Calculated properties

Q: What does r2SCAN+rVV10 give for a single Si adatom on monolayer MoSe2 (remark: functionals disagree on its spin)?
A: The distance to the nearest Se atom (at the easiest hop's saddle) is 2.48 Å, the height above the clean surface's outermost atom (at the easiest hop's saddle) is 1.92 Å, the Bader charge (at the easiest hop's saddle) is 0.51 e and the magnitude of its Hirshfeld spin moment (at the easiest hop's saddle) is 0.85 μB.